clean RuAl(110) slab, surface Ru atom (bonded to 6 Al and 4 Ru, and to 2 C and Co of the adsorbate; 0.1 Å above the adsorbate-free surface's top heavy atom) beside reacted dicobalt hexacarbonyl tert-butylacetylene (split into C10H9Co2O4 (on Al and Ru), 2 × CO (on Ru) and H (on Ru)), adsorbate coverage of 1.00 per nm² / PBEsol ΔSCF on r2SCAN+rVV10 geometries (remark: its lab check passed, but had no case like this; other products may be lower) / Ru 3d5/2 binding energy shift relative to the substrate peak: 0.67 eV